compound & symmetry & case & theory & remark & E$_{f}$ [eV atom⁻¹] \\
\hline
tetragonal Pb$_{4}$AgLi$_{3}$Te$_{4}$F$_{4}$ & I-42m & - & HSE06 & - & -1.3 \\
trigonal RhNaS$_{2}$ & P-3m1 & - & MACE-MPA-0 (machine-learned potential) & - & -0.7 \\
tetragonal InGa$_{4}$Fe & I4/mcm & - & PBEsol & - & 0.0 \\
rhombohedral AlZnAsSe & R3m & - & HSE06 & - & -0.8 \\
trigonal Mo$_{2}$W$_{4}$Ta$_{3}$ & P-3m1 & - & r2SCAN & - & -0.1 \\
FrNa2Li2CuP2 & C2/m & - & PBEsol & - & -0.4 \\
tetragonal Cu$_{3}$TiHf & P4/nmm & - & MACE-MPA-0 (machine-learned potential) & - & -0.1 \\
NaTl2AlF6 & Fm-3m & - & r²SCAN+rVV10 & - & -3.0 \\
tetragonal ordered Cd$_{0.25}$Hg$_{0.75}$Se & I-42m & - & PBEsol & - & -0.3 \\
tetragonal Ni$_{5}$GeS$_{2}$ & I4/mmm & - & SevenNet-l3i5 (machine-learned potential) & doubtful: it includes the strain energy of another functional's geometry & -0.3 \\
tetragonal Pb$_{8}$Te & I4/mmm & - & LDA & doubtful: it includes the strain energy of another functional's geometry & 0.0 \\
monoclinic SnSr$_{2}$S$_{3}$ & C2/c & - & BLYP & doubtful: it includes the strain energy of another functional's geometry & -1.8 \\
trigonal V$_{2}$TiBaO$_{8}$ & P-3m1 & - & r²SCAN+D3(BJ) & - & -3.0 \\
Sr2Ca2MgZn3 & Fmmm & - & MS-B86bl & doubtful: it includes the strain energy of another functional's geometry & -0.1 \\
rhombohedral InVO$_{3}$ & R3c & - & PBEsol & - & -1.9 \\
monoclinic GaCd$_{2}$CuTe$_{3}$S & Cm & - & PBEsol & - & -0.3 \\
hexagonal Al$_{3}$PtMg$_{3}$Ge$_{2}$ & P-62m & - & PBEsol & - & -0.5 \\
rhombohedral ZnMgCu$_{7}$Ca$_{3}$ & R3m & - & MACE-MPA-0 (machine-learned potential) & - & -0.1 \\
monoclinic SnHfS$_{4}$ & C2/c & two-dimensional (2D) nanosheet, 1L nanosheet & PET-OMAD-S+D3(BJ) (machine-learned potential) & - & -1.0 \\
tetragonal SnZnTi$_{2}$ & I4/mmm & - & HSE06 & doubtful: it includes the strain energy of another functional's geometry & -0.3 \\
tetragonal NbTiZrN$_{3}$ & I4mm & - & r2SCAN & - & -1.7 \\
tetragonal ordered Ta$_{0.75}$Nb$_{0.25}$Cr$_{2}$ & P-4m2 & - & LAK & doubtful: it includes the strain energy of another functional's geometry & 0.3 \\
monoclinic Ni$_{5}$CoRh$_{4}$ & C2/m & - & MACE-MPA-0 (machine-learned potential) & - & 0.0 \\
monoclinic Ta$_{2}$Cd$_{3}$ZnN$_{6}$ & C2/m & - & PET-OMAD-S (machine-learned potential) & - & -0.3 \\
orthorhombic CoNb & Pnma & - & PBEsol & - & -0.2 \\
orthorhombic TaLuN$_{2}$O & Fmmm & - & MACE-MPA-0 (machine-learned potential) & - & -1.9 \\
monoclinic AlVTa$_{2}$Nb$_{2}$ & C2/m & - & HSE06 & doubtful: it includes the strain energy of another functional's geometry & -0.1 \\
tetragonal CuPdHfSi$_{2}$ & I-4m2 & - & PET-OMat-S (machine-learned potential) & - & -0.6 \\
tetragonal Ti$_{4}$N$_{3}$ & I4/mmm & - & LDA & doubtful: it includes the strain energy of another functional's geometry & -2.0 \\
tetragonal AlRh$_{5}$Ti$_{4}$ & P4/mmm & - & PBEsol & - & -0.8 \\
cubic zirconium pyrovanadate & Pa-3 & - & HSE06 & doubtful: it includes the strain energy of another functional's geometry & -2.8 \\
orthorhombic Pt$_{2}$MoGe$_{3}$ & Pmc2$_{1}$ & - & r2SCAN & - & -0.4 \\